Simulation summary

Y2Cu4AlGe3 (#115), indium incorporated on the aluminum sublattice (In(Al)), 1 out of 4 / HSE06 / substitution energy 0.58 eV
Ni2In3 (#164), titanium incorporated on the nickel sublattice (Ti(Ni)), 1 out of 12 / HSE06 (remark: doubtful) / substitution energy 1.33 eV
Hf3Ge2 (#127), palladium incorporated on the germanium sublattice (Pd(Ge)), 1 out of 12 / r2SCAN+rVV10 (remark: doubtful: it includes the strain energy of another functional's geometry) / substitution energy 1.16 eV
Cs2PdHgBr6 (I4/mmm), Cl substituting for Br (next to 1 Pd), 1 in 24 / WC (remark: doubtful: it includes the strain energy of another functional's geometry) / substitution energy -0.20 eV
Pb3S2Te (#15), indium incorporated on the lead sublattice (In(Pb)) (site 1 of 2), 1 out of 18 / r2SCAN (remark: doubtful) / substitution energy 0.42 eV
TiSi2 (C2/c), Ta substituting for Ti, 1 in 10 / HSE06 (remark: doubtful: it includes the strain energy of another functional's geometry) / substitution energy 0.67 eV
BaPd6Si4 (#187), indium incorporated on the silicon sublattice (In(Si)) (8-fold site), 1 out of 12 / PET-OMat-S (machine-learned potential) / substitution energy 0.39 eV
Sr2Au3Ga4Bi (#21), zinc incorporated on the gold sublattice (Zn(Au)) (5-fold site), 1 out of 9 / HSE06 / substitution energy 0.75 eV
barite-type BaCrO4, tungsten incorporated on the chromium sublattice (W(Cr)), 1 out of 8 / HSE06 (remark: doubtful: two programs disagree under PBEsol) / substitution energy -2.24 eV
La4Pt (#87), silver incorporated on the platinum sublattice (Ag(Pt)), 1 out of 5 / HSE06 / substitution energy 1.88 eV
In4AlAsSb4 (#44), phosphorus incorporated on the antimony sublattice (P(Sb)) (site 2 of 4), 1 out of 12 / r2SCAN+SOC (remark: doubtful: it includes the strain energy of another functional's geometry) / substitution energy -0.18 eV
La2NbO5 (#87), tantalum incorporated on the niobium sublattice (Ta(Nb)), 1 out of 4 / AM05 (remark: doubtful: it includes the strain energy of another functional's geometry) / substitution energy -0.35 eV